Simulation summary

monoclinic ZrO2 [P21/c], Nb on Zr's site next to interstitial F, charge -2, spin 1, about C1 symmetry, nucleus: O with 2 Zr at 2.04 to 2.10 Å, 1 Nb at 2.18 Å and 1 F at 2.30 Å, 2.18 Å from the atom with the most spin; r²SCAN on HSE06 geometries; nuclear quadrupole coupling constant of ¹⁷O 2.67 MHz; net spin within the atom's Voronoi cell 0.043 electrons
gaseous WO2S, name: dioxosulfidotungsten; binary-encounter-Bethe (BEB) theory on G0W0 levels//ωB97X-D3(BJ) (remark: not checked against measurements); total electron-impact ionization cross section at 70 eV 11.7 Å²; total electron-impact ionization cross section at 100 eV 11.5 Å²; total electron-impact ionization cross section at 200 eV 9.28 Å²; total electron-impact ionization cross section at 500 eV 5.56 Å²; total electron-impact ionization cross section at 1000 eV 3.40 Å²
OsAl [Pm-3m, No. 221], P bound to the Os vacancy, P with 7 Os and 4 Al neighbors, one Al leaving its site to form the antisite Al_Os; RPBE on rescaled r²SCAN geometries (remark: not checked against measurements); Eb of interstitial P to the vacancy (no ZPE, Eb > 0 for attraction) 4.36 eV; trapping energy of interstitial phosphorus at the vacancy (positive if trapping is favourable, including r2SCAN zero-point energy) 4.40 eV
otherwise hydrogen-terminated Si(001) 2x1 surface with rebonded SB-type steps, reaction SiH3Cl(g) → SiH2Cl* + H* (dissociative adsorption) at the two atoms of the upper terrace's last dimer (bare Si and bare Si), in-plane supercell area 4.73 nm²; transition-state theory on RPBE//r²SCAN+rVV10 (remark: r2SCAN+rVV10 missed its lab check on barriers); log10 of the reaction rate per free site in s⁻¹ from the gas at 1 Torr and 400 °C -1.7; log10 of the reaction rate per free site in s⁻¹ from the gas at 1 Torr and 600 °C -0.9; log10 of the reaction rate per free site in s⁻¹ from the gas at 1 Torr and 800 °C -0.3; log10 of the reaction rate per free site in s⁻¹ from the gas at 1 Torr and 1000 °C 0.1
gallium nitride, cadmium-zinc pair (Cd_Ga–Zn_Ga), charge 0, spin 1, about C1 symmetry, nucleus: Ga with 4 N at 1.94 to 1.95 Å, 4.77 Å from the atom with the most spin; PBEsol on HSE06 geometries (remark: the isotropic part lacks core polarization); Fermi contact term for ⁶⁹Ga -17.0 MHz; dipolar hyperfine coupling T(⁶⁹Ga) (A∥ = A_iso + 2T) 0.45 MHz
reaction SiH4* → SiH3* + H* on Si-terminated PtSi(011) (axes b < a < c) precovered with 3.8 CH2CHCH2 per nm², slab cell with a surface area of 1.58 nm²; harmonic transition-state theory on r²SCAN+rVV10//rev-vdW-DF2 (remark: the same calculation in rev-vdW-DF2 missed its lab check on clean surfaces' barriers; the barrier may be too low, as DFT didn't follow the whole path); log₁₀ of the forward rate constant kf (s⁻¹) at 200 °C 4.7; log₁₀ of the forward rate constant kf (s⁻¹) at 300 °C 5.7; log₁₀ of the forward rate constant kf (s⁻¹) at 400 °C 6.3; log10 of the backward rate constant in site⁻¹ s⁻¹ at 300 °C and unit coverages 2.8; base-10 logarithm of the reaction probability per incident gas molecule at 300 °C, if not blocked by the layer -6.1
GaAlAs2 (P-4m2) with Si on 6.25% of the Ga sites (6.8×10²⁰ cm⁻³), ordered alloy, periodic array of neutral dopants, at the undoped r2SCAN lattice, no spin-orbit coupling; TASK on r²SCAN geometries (remark: the same calculation in HSE06 missed its lab check); calculated doping-induced band gap change between the host-like band edges -0.070 eV
monoclinic HfO2 [P21/c], Si on Hf's site next to Ti on Hf's site, charge -1, spin 1/2, about C1 symmetry, nucleus: Hf with 7 O at 2.05 to 2.25 Å, 3.33 Å from the atom with the most spin; HSE06 (remark: hardly checked against measurements for such a metal; the isotropic part lacks core polarization); ¹⁷⁷Hf principal hyperfine coupling constant (smallest in magnitude) 10.2 MHz; ¹⁷⁷Hf A-tensor eigenvalue of intermediate magnitude 10.8 MHz; principal component of A(¹⁷⁷Hf) with the largest absolute value 11.2 MHz
monoclinic gallium oxide, zinc-lithium pair (Zn_Ga–Li_i), charge +2, spin 1, on the Ga site with 4 O at a mean 1.84 Å, about Cs symmetry; r²SCAN on HSE06 geometries; total spin population on the Ga atoms -0.04 electrons; total spin population on the Li atoms 0.00 electrons; total spin population on the O atoms 2.04 electrons; total spin population on the Zn atoms 0.00 electrons
bare Ni(111), ordered monolayer of the carboxylic acid C13H26O2 (R-COOH → RCOO* + ½ H2, R = dodecyl), 5.5 molecules per nm², 2 per cell; rev-vdW-DF2 (remark: this kind of calculation missed its lab check; such tilts were far too large); average cant angle of the tails, measured from the surface normal 22 °
amorphous oxide of Ga and Zn in the atomic ratio 1:2, Ga atom (bonded to 4 O; to 5 O without the defect; 2.51 Å from the defect) at an O vacancy (charge +2; the missing O was bonded to 2 Ga and 2 Zn; nearest metals Zn at 2.1 Å, Ga at 2.5 Å, Ga at 2.6 Å, Ga at 2.6 Å and Zn at 2.7 Å); HSE06 on r²SCAN geometries (remark: such values missed their lab check; a learned potential made the glass); ⁷¹Ga NMR quadrupolar coupling parameter C_Q -14.2 MHz
InN (P63mc) with Ge on 6.25% of the In sites (2.0×10²¹ cm⁻³), periodic array of neutral dopants, at the undoped r2SCAN lattice; r2SCAN (remark: the same calculation in HSE06 missed its lab check); optical effective mass change with SOC relative to the value without SOC (undoped host, rigid bands, equal electron count) 0.0 %
molybdenum thermal ALD on Mo(110), precursor Mo(CH2CHCH2)4, second reactant O2, third reactant CH3OH, doses: 10 Pa for 2 s then 100 Pa for 10 s then 100 Pa for 10 s, with 5 s purges; a mean-field microkinetic model on optB88-vdW//rev-vdW-DF2 (worse than guessing on published processes) (remark: this model missed its lab check; the precursor already loosens a ligand as it lands; the model has no sink for the precursor's carbon, so any that stays limits growth; saturation is unsure, as dense layers rebuild the surface; no growth of Mo; that may be false, as this functional puts deposition too far uphill); net growth per cycle (GPC) of Mo at 300 °C 0.093 atoms/nm²
ZrN [Fm-3m], interstitial Be; optB86b-vdW on r²SCAN geometries (remark: not checked against measurements); solution energy of Be relative to bulk Be 4.45 eV
surface reaction CHCHCHCHCH(ads) + O(ads) → CHCHCCHCH(ads) + OH(ads) on Ir(100); optB88-vdW//rev-vdW-DF2 (remark: not checked against measurements); reaction energy with each species adsorbed separately -0.84 eV
reaction Sc(Me-amd)Cp2* → ScCp2* + Me-amd* on Al/Sc-terminated Al3Sc(111) precovered with 2.0 (Cp) per nm², 2.03 nm² cell, Me-amd: N,N'-dimethylacetamidinate; RPBE//rev-vdW-DF2 (remark: the barrier may be too high, as the path starts above the reactants' lowest state; the layer rearranges into a higher form than its reference, and a lower one may exist; DFT didn't follow the whole path; the clean surface's value is doubtful; it binds differently on the clean surface); transition-state energy relative to that on the clean surface, both referenced to the gas phase 2.58 eV